Computed values

VZrTaO₆ (No. 102) by DFT-r2SCAN -> computed band gap 0.70 eV
ordered In₀.₂₅Ga₀.₇₅Sb (No. 121) by PBE0 -> computed band gap 1.06 eV [measured: In0.25Ga0.75Sb (alloy, F-43m): band gap 0.5 eV (polycrystal, 300 K, electrical and optical)]
Ni₂AgAl₃ (No. 65) by DFT-HSE06 -> computed band gap 0.00 eV
HfZrCoNi (No. 38), -1% (001) biaxial strain by DFT-HSE06 -> computed band gap 0.00 eV
Pt₃RhCu₂Al₆ (No. 107), +2% (001) biaxial strain by DFT-HSE06 -> computed band gap 0.00 eV
BaCaZn₂Si₂ (No. 164) by AM05 -> computed band gap 0.00 eV
AlGaN2 (P4/nmm), 2 + 2 superlattice by DSH -> computed band gap 3.95 eV
Be2SnGeP4 (I-4) by DFT-HSE06 -> computed band gap 1.65 eV